Computed values

At the r2SCAN level, Se substituting for Si in Ca3SiO (space group Imma) (1 in 6) shows a cell length a of 6.628 angstrom, a cell length b of 9.399 angstrom, a unit-cell parameter c of 6.656 angstrom, a ⟨d_NN⟩ (dopant site, 12-fold coordination) of 3.396 angstrom and an atomic volume change ΔΩ/Ω_0 of -0.058 %. At the PBEsol level, a neutral vacancy on the cadmium sublattice (site 2 of 2) in YCd₂SbO₆ (space group R3, #146) (vs. pure elements, 40 atoms/cell) shows an E_form of 5.0 eV.